Calculated properties

Formula & Symmetry & Functional & Result \\
\hline
ZnIn3PTeSe3 & P1 & DFT-PBEsol & enthalpy of formation -0.4 eV/atom \\
BaPdH$_6$ & R$\bar{3}$m & DD-r2SCANH & computed minimum direct band gap 4.129 eV \\